Calculated properties

[r2SCAN+rVV10] initially bare GaN(10-10), after adsorbing 4.1 Cl per nm², 0.99 nm² cell (remark: from a provisional projection): mean ICOHP of the intact back bonds to N before the modification (surface Ga bonded to 1 Cl of the added atoms) = -6.69 eV, mean ICOHP of the intact back bonds to N after the modification (surface Ga bonded to 1 Cl of the added atoms) = -5.30 eV